Crystal  Symmetry  Case  Method  Remark  Osmium-189 hyperfine tensor eigenvalue closest to zero [MHz]  Principal value of A(¹⁸⁹Os) of intermediate magnitude [MHz]  ¹⁸⁹Os A-tensor principal component (largest in magnitude) [MHz]
tetragonal SrTiO3  I4/mcm  Os on Ti's site, charge +1, spin 3/2, about C1 symmetry, nucleus: Os with 6 O at 1.93 to 1.96 Å, part of the defect and with the most spin  hybrid DFT (HSE06)  transition-metal guests' couplings missed their lab check; much of the isotropic part may be the PAW potential's error; the PAW potential made test molecules' isotropic parts too large; some of the distortion may be the host's own; the orbital term is left out, and may be large; the isotropic part lacks core polarization; in a test radical the isotropic part was over 25% off the all-electron value  -322  -322  -322